First-principles data

| formula | space group | theory | result | expt. |
|---|---|---|---|---|
| BPS4 | I222, No. 23 | r2SCAN+rVV10 | crystal density 2.17 g/cm^3; energy above the convex hull of competing phases -23 meV atom⁻¹ | density 1.98 g/cm³ (α, orthorhombic, experimental, not X-ray) |
| PdTe2 | P-3m1, No. 164 | PBEsol | crystal density 8.38 g/cm^3; D(EF) 0.48 per eV per atom | density 8.3 g/cm³ (Cd(OH)2 (C6) type, single crystal, X-ray density) |
| TiPd2 | Immm, No. 71 | r²SCAN | crystal density 9.51 g/cm^3; energy above the convex hull of competing phases -11 meV atom⁻¹; cohesive energy Ec 4.94 eV atom⁻¹; D(EF) 0.46 per eV per atom | - |
| ZrV2H3 | R-3, No. 148 | r²SCAN | crystal density 5.79 g/cm^3; energy above the convex hull of competing phases 60 meV atom⁻¹; cohesive energy Ec 4.02 eV atom⁻¹; D(EF) 0.34 per eV per atom | - |
| Cs2AuP | Cmcm | r2SCAN+rVV10 | crystal density 6.08 g/cm^3; energy above the convex hull of competing phases -47 meV atom⁻¹; cohesive energy Ec 2.82 eV atom⁻¹ | - |
| Th3P4-type Th3Sb4 | - | r²SCAN | crystal density 9.27 g/cm^3; energy above the convex hull of competing phases -85 meV atom⁻¹; cohesive energy Ec 5.09 eV atom⁻¹ | - |
| ordered NaZnAs0.5P0.5 | P4mm, No. 99 | r²SCAN | crystal density 4.04 g/cm^3; energy above the convex hull of competing phases 14 meV atom⁻¹; cohesive energy Ec 2.43 eV atom⁻¹ | - |
| KZnScTe3 | Amm2, No. 38 | r²SCAN | crystal density 4.54 g/cm^3; cohesive energy Ec 3.35 eV atom⁻¹ | - |
| La3CoN | Pnma | r²SCAN | crystal density 6.90 g/cm^3; cohesive energy Ec 4.86 eV atom⁻¹; D(EF) 0.462 per eV per atom | - |
| LiRhPtAl | F-43m, No. 216 | PBEsol | crystal density 10.83 g/cm^3; D(EF) 0.27 per eV per atom | - |
| TaRhP2 | P6_3/mmc, No. 194 | r²SCAN | crystal density 9.52 g/cm^3; energy above the convex hull of competing phases 108 meV atom⁻¹; cohesive energy Ec 5.84 eV atom⁻¹; D(EF) 0.43 per eV per atom | - |
| TlAlF4 | P4/mmm, No. 123 | r2SCAN+rVV10 | crystal density 6.19 g/cm^3; cohesive energy Ec 4.89 eV atom⁻¹ | density 6.09 g/cm³ (tetragonal) |
| scheelite CaWO4 | - | r²SCAN | crystal density 6.13 g/cm^3; energy above the convex hull of competing phases -135 meV atom⁻¹; cohesive energy Ec 6.44 eV atom⁻¹ | density 6.062 g/cm³ (scheelite) |
| CaNbO2N | Cc | r²SCAN | crystal density 4.68 g/cm^3; energy above the convex hull of competing phases 29 meV atom⁻¹; cohesive energy Ec 6.30 eV atom⁻¹ | - |
| CaSbO2I | I4mm, No. 107 | r2SCAN+rVV10 | crystal density 5.30 g/cm^3; energy above the convex hull of competing phases 38 meV atom⁻¹; cohesive energy Ec 4.46 eV atom⁻¹ | - |
| LaGaGeI | P-3m1, No. 164 | r2SCAN+D4 | crystal density 5.69 g/cm^3; energy above the convex hull of competing phases 73 meV atom⁻¹ | - |